First-principles data

According to G0W0@r²SCAN (with r²SCAN's spin-orbit coupling added), K2ZnTe2 in Ibam has a computed least direct gap by G0W0 with spin-orbit coupling of 3.52 eV and a computed excess of the least direct gap over the band gap by G0W0 with spin-orbit coupling of 0.14 eV. At the G0W0@r²SCAN (with r²SCAN's spin-orbit coupling added) level, ordered Mg0.5Zn0.5S in #115 shows a computed least direct gap by G0W0 with spin-orbit coupling of 4.46 eV and a computed excess of the least direct gap over the band gap by G0W0 with spin-orbit coupling of 0.00 eV.